Computed values

crystal; symmetry; method; computed minimum direct energy gap [eV]
monoclinic LiBaPuS₃; P2₁/m; hybrid DFT (HSE06); 1.62